crystal, case, method, remark, Fermi level above the 4H-SiC VBM at which charge states 0 and -2 have equal formation energy [eV], Fermi level above the 4H-SiC VBM at which charge states -1 and -2 have equal formation energy [eV], E_CBM − ε(-1/-2) in 4H-SiC [eV], (-1/-2) charge transition level above the VBM of amorphous SiO2 [eV], CTL (-1/-2) depth below the a-SiO2 CBM [eV], Fermi level above the 4H-SiC VBM at which charge states -2 and -3 have equal formation energy [eV]
C vacancy near the interface of SiO2 on 4H-SiC(1-100), "5.6 Å into the 4H-SiC from interface 1, at a site bonded to 4 Si", HSE06, one site in one model; a metastable level; not converged with the cell's size; an unsure charge correction; this method missed its lab check, 2.44, 2.22, 0.92, 4.37, 3.10, 2.37